Simulation summary

* Ra2PtI2 in Pnma: r2SCAN+rVV10 volume 40.7 Å³ per atom
* tetragonal cesium tin bromide: r2SCAN+rVV10 volume 38.0 Å³ per atom
* Cu$_{2}$InGaSe$_{4}$ in #82: r2SCAN+rVV10 volume 22.8 Å³ per atom
* radium azide (RaN$_{6}$) in #2: DFT (r2SCAN) volume 16.0 Å³ per atom